Compound & System & Method & Remark & Result \\
\hline
amorphous SiO₂ film surface with an areal OH density of 4.1/nm² & reaction Si(nBu)(OH)3 → C4H11O3Si* + H* (by O-H scission, opening one of the surface's Si-O bonds; Si(nBu)(OH)3 = butyltrihydroxysilane), 1.45 nm² of surface per supercell & rev-vdW-DF2//r²SCAN+rVV10 & r2SCAN+rVV10 missed its lab check on barriers; one patch of a glass that a learned potential made; the slab has a lower form & activation barrier (from the adsorbed state) 1.02 eV; transition-state energy (relative to the separated reactants) -0.28 eV \\
H-terminated Si(111) (one H per surface Si atom) & etch step (*Si)SiH2(OH) + HCl(g) → *SiH + SiH2Cl(OH)(g) (HCl breaking the last Si-Si back bond), simulation box with 1.15 nm² in-plane area & rev-vdW-DF2//r²SCAN+rVV10 & r2SCAN+rVV10 missed its lab check on barriers & activation barrier (from the adsorbed state) 1.33 eV; transition-state energy (relative to the separated reactants) 1.01 eV; reverse barrier (from the adsorbed products) 1.95 eV \\